DFT results

Crystal, Space group, System, Method, Remark, (0/+1) level relative to the valence band maximum [eV], (0/+1) level's depth below the conduction band minimum [eV]
Lu6WO12, R-3, Zr_Lu, HSE, further charges may be stable, 3.35, 0.96